Simulation summary

PBEsol gives BaSrHfTiO6 (Pmmm) ((100)-plane biaxial strain: +2%, cell clamped out of plane) an effective mass of electrons of 0.66 m_e. PBE gives ZnAg3 (Cmmm) (lattice fixed to that of AuAg3) (remark: doubtful) a density of electronic states g(E) within roughly 0.2 eV on either side of the Fermi level of 0.304 states/eV per atom and a Fermi velocity averaged over the Fermi surface of 9.860 10⁵ m/s. r2SCAN+D4 predicts that Al4Te2SeS (P3m1) (+1.5% (0001) biaxial strain) has a V/N of 27.9 Å3/atom. PBEsol gives sodium metathioborate (NaBS2) (P21/c) (+2.25% (001) biaxial strain) a longest B–X distance (X = first-shell neighbor) of 1.865 Å and an out-of-plane strain normal to (001) of -2.621 %.